With HSE06 ΔSCF on r2SCAN geometries, we obtain for an O atom (neighbours Zn at 2.02 Å (which has 4 O), In at 2.18 Å (6 O), In at 2.19 Å (5 O), In at 2.23 Å (6 O); 2.67 Å from the defect) at interstitial H (charge -1; as H on metal; nearest metals Zn at 1.7 Å, Zn at 1.8 Å, In at 2.2 Å, Zn at 3.3 Å and Zn at 3.3 Å) in a-In-Zn-O (cation ratio In:Zn = 1:1) (remark: not checked against measurements; a learned potential made the glass; usually not the lowest form at this charge; includes a lasting rearrangement of the glass; without the cell's charged background, about 0.2 eV higher per unit of positive charge) an oxygen 1s core-level binding energy minus its mean value in the film without defects of -0.53 eV. With HSE06 on r2SCAN geometries, we obtain for an O atom (neighbours Ga at 1.88 Å (which has 4 O), Zn at 2.09 Å (5 O), In at 2.21 Å (4 O), In at 2.36 Å (5 O); 3.15 Å from the defect) at an O vacancy (charge +1; the missing O was bonded to 2 In and 1 Zn; nearest metals In at 1.9 Å, In at 1.9 Å, Zn at 2.9 Å, Zn at 3.4 Å and Ga at 3.6 Å) in amorphous InGaZnO4 (a-InGaZnO4) (remark: not checked against measurements; a learned potential made the glass; this form is never the stable one in HSE06) an isotropic ¹⁷O hyperfine constant a_iso of -78.0 MHz, a smallest-magnitude principal value of the ¹⁷O hyperfine tensor of -61.0 MHz, a ¹⁷O hyperfine coupling A_yy (intermediate-magnitude principal value) of -61.0 MHz and a ¹⁷O hyperfine coupling A_zz (largest-magnitude principal value) of -113 MHz. Calculations on Ru_i diffusion in Ge (path: the lowest for long-range travel, charge 0) with DFT-r2SCAN (remark: this method missed its lab check) yield an E_m(ΔV/V_0 = -1.5%, hydrostatic strain) of 0.486 eV, an E_m(ΔV/V_0 = +1.5%, hydrostatic strain) of 0.381 eV, an activation energy for migration in the most favorable orientation, (001) biaxial strain of -2% of 0.470 eV, an activation energy for migration in the most favorable orientation, (001) biaxial strain of +2% of 0.289 eV, a diffusion barrier for the most favourable orientation under uniaxial [110] loading, strain -1% of 0.438 eV and a diffusion barrier for the most favourable orientation under uniaxial [110] loading, strain +1% of 0.383 eV. With r2SCAN-D4//ωB97X-D3(BJ), we obtain for the gas-phase ion-pair formation e⁻ + Hhfac → CF3C(O)CHC(CF2)OH⁺ + F⁻ + e⁻ (parent molecule: hexafluoroacetylacetone (enol)) (remark: not checked against measurements) a thermodynamic energy threshold E_thr at 0 K of 9.95 eV. Calculations on the gas-phase dissociation ZnEt(NiPr2) → Zn(NiPr2) + C2H5 with r2SCAN-D4//ωB97X-D3(BJ) (remark: not checked against measurements) yield a 0 K bond dissociation energy of 2.78 eV. Calculations on the reaction SiCl4 → SiCl3* + Cl* on dried amorphous SiO2, with strained, exposed Si and 1.4 free OH per nm² (1.45 nm² cell) with rev-vdW-DF2//r2SCAN+rVV10 (remark: r2SCAN+rVV10 missed its lab check on barriers; one patch of a glass that a learned potential made; the slab has a lower form) yield a ΔE‡ (from the adsorbed state) of 0.98 eV and a ΔE‡ relative to the separated reactants of 0.50 eV. Calculations on Br on As's site in zinc-blende GaAs (F-43m) (charge +2, no free-carrier scattering, 1e20 defects/cm³) with HSE06 (partly with r2SCAN force constants) + T-matrix and Boltzmann transport (remark: the same calculation in r2SCAN missed its lab check on dopants that give free carriers; the defect's scattering is probably a little low) yield a drop in κ_lat at T = 300 K of 45 % and an increase in inverse thermal conductivity at 300 K of 18 m K/kW. With transition-state theory on r2SCAN+rVV10, we obtain for tricarbonyl(trimethylenemethane)ruthenium adsorbed on a full inhibitor layer of butanethiol (bound by BuSH + OH* → C4H9S* + H2O; 2.7 per nm²), less one molecule per cell, on a-TiO2 (4.1 OH/nm²) (at a gas pressure of 10 Pa, in a 1.46 nm² simulation cell) (remark: not checked against measurements; one patch of a glass that a learned potential made; with estimated vibrations) a log10 θ_mol,eq (fractional, non-reactive) at 250 °C of -8.6. With DFT-r2SCAN, we obtain for polar o-Hf0.5Zr0.5O2 with 18.8% of the cations replaced by In and 4.69% of the O sites left vacant as compensation (fully relaxed, single Hf13Zr13In6O61 SQS) (remark: the polar phase is strongly distorted; a more distorted form of the stress-free polar phase is lower) a mean static dielectric constant at fixed strain of 26.1, a low-frequency dielectric constant along [100], the long axis, at constant strain of 23.1, a clamped static relative permittivity along b of 26.7 and a static dielectric constant along the polar c axis at fixed strain of 28.5. With PBEsol ΔSCF on r2SCAN geometries, we obtain for the H-O pair (H_i–O_N) in c-BN (charge 0, atom: O with 3 B at 1.55 Å, part of the defect) (remark: such values missed their lab check) an O 1s binding energy minus that of oxygen substituting for nitrogen in charge state +1 of -1.58 eV. Calculations on (0001)-oriented wurtzite Al0.67Sc0.33N between shorted (111)-oriented platinum electrodes (8 cation planes thick, ordered alloy with zigzag chains of the rarer cation, fcc Pt strained to fit the film, abrupt single-domain model, with Al in place of all the outermost cations at its top interface, polarized away from the top interface) with LDA on r2SCAN+rVV10 geometries (remark: not checked against measurements) yield an internal electric field along the film normal (positive along the polarization) of 1.1 MV/cm. Calculations on the gas-phase ligand-exchange TS for Co(CH2CHCH2)(CO)3 + Si2H6 → CoH(CO)3 + CH2CHCH2SiH2SiH3 (on the singlet potential energy surface) with ωB97X-D3(BJ) (remark: a structure keeps a stray imaginary mode) yield an abs(ν_imag) of 726 cm⁻¹, a Co···Si separation in the additional bonding contact between the reactants of 2.47 Å, a Mayer bond order (MBO) of the additional Co–Si bond linking the reactants of 0.41 and a Hirshfeld charge of the first reactant fragment of 0.07 e. With scalar-relativistic r2SCAN, we obtain for the magnesium–iron neutral-atom pair in isolation (lowest-energy state found, separate α and β spatial orbitals) a 2M_S at R = 0.15 Å of 0.00, a 2M_S at R = 0.2 Å of 0.00, a 2M_S at R = 0.25 Å of 0.00, a 2M_S at R = 0.3 Å of 0.00, a 2M_S at R = 0.35 Å of 0.00 and a 2M_S at R = 0.4 Å of 0.00. With rev-vdW-DF2, we obtain for solid V(acac)2O (P-1 molecular crystal with 2 formula units in the primitive unit cell) (remark: this method missed its lab check on differences between like compounds; probably too high, as the crystal has no thermal expansion or disorder) a sublimation entropy ΔS_sub at 298 K and 1 bar of 251 J/(mol K). Calculations on O vacancy near the amorphous SiO2/amorphous InGaZnO4 interface (model 2) (0.5 Å into the amorphous InGaZnO4 from interface 2, total charge 0, reaction: among the atoms of the O vacancy + H2, a step that breaks In-Si, Zn-O and H-H and forms In-O, In-O, In-O, In-H, Zn-O, Zn-O and Si-H) with r2SCAN+rVV10 (remark: one path at one site in one model; a more direct path may be much lower; not checked against measurements) yield an activation energy of the forward reaction of 1.18 eV and a reverse activation energy of 2.16 eV. Calculations on wurtzite AlN with Ti on 2.08% of the cation sites and C on 2.08% of the anion sites (σ = 0, monodomain, single SQS configuration, Al47TiCN47) with r2SCAN+rVV10 (remark: not checked against measurements) yield a piezoelectric modulus e33 of 1.54 C m⁻², a piezoelectric modulus e31 of -0.59 C m⁻², a piezoelectric modulus e15 of -0.29 C m⁻² and a substrate-clamped piezoelectric coefficient (e31,f) of -1.04 C m⁻². Calculations on an O vacancy near the interface of amorphous HfO2 on amorphous InGaZnO4 (5.7 Å into the amorphous HfO2 from interface 1, total charge +2, reaction: H in the O vacancy + H on a nearby anion → the vacancy + H2) with r2SCAN + harmonic transition-state theory (remark: one path at one site in one model; the products have a lower arrangement; only H's modes are counted; no tunnelling; not checked against measurements) yield a reverse-rate isotope ratio, H over D, at T = 125 °C of 2.6 and a reverse-rate isotope ratio, H over D, at T = 400 °C of 2.2. With HSE06-D3(BJ)//r2SCAN+rVV10, we obtain for the reaction Al* + F* + HNMe2(g) → Al(NMe2)* + HF(g) at a top Al atom (originally bonded to 5 F) on α-AlF3, (11-20) surface (in-plane supercell area: 1.39 nm2) (remark: not checked against measurements) a reaction energy for uptake of the ligand of 0.63 eV. With r2SCAN + T-matrix and Boltzmann transport, we obtain for a vacancy on As's site in zinc-blende AlAs (F-43m) (charge +1, no free-carrier scattering, 1e20 defects/cm³, 300 K, relaxation-time approximation) (remark: this method missed its lab check on dopants that give free carriers; the defect's scattering is probably a little low; a lower structure may have been missed; this charge state may not be the stable one; rough, as an atom is too loosely held to be harmonic) a phonon frequency f_50 at 50% of the accumulated κ_ph of 2.4 THz and a MFP below which phonons contribute 50% of the lattice thermal conductivity of 36 nm. Calculations on gaseous TiF3(NMe2)⁻ (doublet, anion of: (dimethylamido)trifluorotitanium) with ωB97X-D3(BJ) yield a minimum center–ligand bond length r(Ti–F) of 1.870 Å, a longest center-to-ligand Ti–F distance of 1.885 Å, a Ti–N separation of 1.960 Å, a smallest F–Ti–F valence angle of 106 deg, a θ_max(F–Ti–F) of 116 deg and a F–Ti–N valence angle of 107 deg. With r2SCAN+rVV10, we obtain for one Ne atom in amorphous Si2N2O (remark: not checked against measurements; a learned potential made the glass) a solution energy at the most stable site (relative to the free gas, negative if bound, median of 5 cells) of -0.09 eV and an E_sol + ΔZPE (lowest-energy site, free-gas reference, negative if bound, median of 5 cells) of -0.07 eV. With r2SCAN+rVV10, we obtain for single Ti atom on freestanding 1H-phase WS2 monolayer with both S atoms removed from each of two neighbouring columns (transition state for permeation through the layer) a distance of the atom from the monolayer mid-plane of 0.61 Å, a net Bader charge of Ti of 1.33 e, a Hirshfeld spin moment of Ti of 0.42 μB, a total magnetic moment of 2 μB, a minimum Ti–S distance of 2.45 Å and a minimum Ti–W distance of 2.49 Å. With HSE06 on r2SCAN+rVV10 geometries, we obtain for non-polar orthorhombic (Pbcn) HfO2 with Sc on 3.12% of the cation sites and F on 1.56% of the anion sites (stress-free, one quasi-random Hf31ScO63F cell) (remark: not checked against measurements) an energy difference from the polar Pca2_1 phase, E − E(Pca2_1) of -0.2 meV per formula unit. With harmonic transition-state theory on r2SCAN+rVV10//rev-vdW-DF2, we obtain for the dissociation of adsorbed CH3C(CH)CH3 into adsorbed CH3C(C)CH3 and H on Ru(10-11) (remark: the same calculation in rev-vdW-DF2 missed its lab check on barriers) a log10 of the forward rate constant in s⁻¹ at 200 °C of 12.2, a log10 of the forward rate constant in s⁻¹ at 300 °C of 12.5, a log10 of the forward rate constant in s⁻¹ at 400 °C of 12.6 and a log10 k_b (s⁻¹ per site, unit coverages) at 300 °C of 5.9.